Computed values

ordered In$_{0.1875}$Ga$_{0.75}$Al$_{0.0625}$ (P4/mmm, No. 123) was studied in r2SCAN, where its density of states at the Fermi energy equals 0.39 per eV per atom.